1. CF4(ads) → CF3(ads) + F(ads) on the Ru(0001) surface: rev-vdW-DF2 (remark: not checked against measurements) energy change of the surface reaction, each species adsorbed on its own -0.64 eV
2. amorphous SiO2 with 4.1 OH per 100 Å² of surface, reaction [C2H3O2]* + MoO2Cl2 → Cl* + [C2H3O2]MoO2Cl at a full inhibitor layer of acetic acid (bound by AcOH + OH* → C2H3O2* + H2O; 3.4 per nm²), cell footprint 1.45 nm²: rev-vdW-DF2//r2SCAN+rVV10 (remark: not checked against measurements; one patch of a glass that a learned potential made; the slab has a lower form) overall reaction energy, separated reactants to separated products 0.26 eV
3. the reaction chain-C6* → CCCC* + C2* on Si-terminated C54-TiSi2(111), chain-C6: a chain of bare carbon atoms: rev-vdW-DF2 (remark: not checked against measurements; the surface itself rearranges) energy change of the surface reaction, each species adsorbed on its own 0.67 eV
4. reaction Mo(N(CH3)2)* + H* → Mo* + HN(CH3)2* on Si-terminated hexagonal MoSi2(10-11): rev-vdW-DF2 (remark: this method puts whole depositions too far uphill) energy change of the surface reaction, each species adsorbed on its own 0.69 eV
5. CH3OH* dissociation to CH2OH* + H* on the Al3Sc(111) surface exposing both Al and Sc: rev-vdW-DF2 (remark: not checked against measurements) energy change of the surface reaction, each species adsorbed on its own 0.14 eV
6. *Al(CH3CH(CH2)CH3)(acac) → *Al(acac) + *CH3CH(CH2)CH3 over RhAl(110) (Al/Rh termination, acac = acetylacetonate), acac: acetylacetonate: r2SCAN+rVV10//rev-vdW-DF2 (remark: this method puts whole depositions too far uphill) energy change of the surface reaction, each species adsorbed on its own 0.33 eV
7. NH2/NH-terminated amorphous Si3N4 (4.3 NH2/nm², 4.3 NH/nm²), reaction N-[C2H6ClSi]* + HfCl4 → N-HfCl3* + [C2H6ClSi]Cl at a full inhibitor layer of dichlorodimethylsilane (bound by SiMe2Cl2 + H* → SiC2H6Cl* + HCl; 2.6 per nm²), less one molecule per cell,, cell footprint 1.16 nm²: rev-vdW-DF2//r2SCAN+rVV10 (remark: not checked against measurements; its edge-sharing tetrahedra may be unusually reactive; one patch of a glass that a learned potential made; the slab has a lower form) overall reaction energy, separated reactants to separated products 0.57 eV
8. bare copper(111), reaction [C2H5O]* + HfCp(NMe2)3 → NMe2* + [C2H5O]Hf(C5H5)(NMe2)2 (HfCp(NMe2)3 = (cyclopentadienyl)tris(dimethylamido)hafnium) at a full inhibitor layer of ethanol (bound by EtOH → C2H5O* + ½ H2; 4.7 per nm²), less one molecule per cell,, cell footprint 1.48 nm²: optB88-vdW//r2SCAN+rVV10 (remark: not checked against measurements) E(adsorbed products) − E(separated reactants) -1.27 eV, overall reaction energy, separated reactants to separated products -0.23 eV
9. bare molybdenum(110), reaction Mo(CO)6 → Mo(CO)6* (between the inhibitors) at a full inhibitor layer of trimethylamine (bound by NMe3 → C3H8N* + ½ H2; 3.3 per nm²), cell footprint 1.54 nm²: optB88-vdW//r2SCAN+rVV10 (remark: not checked against measurements) E(adsorbed products) − E(separated reactants) -1.98 eV
10. Si(111) whose top-layer Si atoms each carry one F, etch step (*Si)3Si• + FNO(g) → (*Si)3SiF + NO(g) (the dangling bond taking F from FNO), simulation cell with a 1.15 nm² cross-section parallel to the surface: RPBE//r2SCAN+rVV10 (remark: not checked against measurements) overall reaction energy, separated reactants to separated products -2.41 eV, energy of the adsorbed products relative to the separated reactants, before desorption -2.39 eV, desorption energy of the gaseous reaction product -0.01 eV
11. the reaction CH3C(CH2)(CH3)N* → CH3C(CH3)N* + CH2* on W(110): r2SCAN+rVV10//rev-vdW-DF2 (remark: not checked against measurements) energy change of the surface reaction, each species adsorbed on its own -0.45 eV
12. adsorbate-free m-HfO2(-111), etch step *Hf + *OH + HCl(g) → *Hf-Cl + H2O(g) (HCl turning OH into H2O; once the site has reacted with 1 HCl), simulation cell with a 1.31 nm² cross-section parallel to the surface: HSE06-D3(BJ)//r2SCAN+rVV10 (remark: not checked against measurements; other bonds change too) overall reaction energy, separated reactants to separated products -0.27 eV, overall reaction energy at the most favorable site found, separated reactants to separated products -0.34 eV, desorption energy of the gaseous reaction product 0.65 eV